DFT results

| Formula | Symmetry | Case | Functional | Result |
|---|---|---|---|---|
| rhombohedral perovskite LaAlO3 | - | N(O)–V(Al) complex | PBE0 | transition level above valence band (+2/+1) 2.13 eV; transition level above valence band (+1/-3) 2.97 eV; transition level above valence band (-3/-4) 3.24 eV |
| TiSn2O4 | P42/mbc | point defect Ti(i) | DD-RSH-CAM | transition level above valence band (+4/+3) 1.15 eV; transition level below conduction band (+4/+3) 1.17 eV |